formula; space group; method; result
TlI-type silver chloride; -; DFT (r2SCAN); "mean Bader basin volume (Ag) 18.1 Å³; mean Bader basin volume (Cl) 22.8 Å³"
C15H16INORu; P-1; r2SCAN+rVV10; "mean Bader basin volume (N) 12.3 Å³; mean Bader basin volume (H) 6.5 Å³; mean Bader basin volume (Ru) 15.8 Å³; mean Bader basin volume (C) 9.6 Å³; mean Bader basin volume (O) 20.1 Å³; mean Bader basin volume (I) 51.4 Å³"